formula & case & theory & remark & lower bound on the base-10 logarithm of the uptake rate on Cu(111) relative to SiO$_2$ at 150 °C & lower bound on the base-10 logarithm of the uptake rate on Cu(111) relative to SiO$_2$ at 250 °C & upper limit of log10(R_Cu(111)/R_SiO$_2$) for uptake at 150 °C & upper limit of log10(R_Cu(111)/R_SiO$_2$) for uptake at 250 °C \\
\hline
bare Cu(111) versus amorphous SiO2 with 4.1 OH per nm² & initial uptake of trimethylaluminium after the inhibitor (dimethylamino)trimethylsilane (100 Pa; a full layer wherever it stays), precursor at 10 Pa & transition-state theory on rev-vdW-DF2//r2SCAN+rVV10 (no better than guessing on published processes) & this method missed its lab check on sticking probabilities; first steps on ideal surfaces, not a film's selectivity; one patch of a glass that a learned potential made; the limits are for a further step that takes 1 s or no time; the slab has a lower form; this approach missed its lab check on selectivity; uptake on Cu(111) may be too high; uptake on SiO2 is rough & 9.1 & 7.9 & 16.7 & 14.8 \\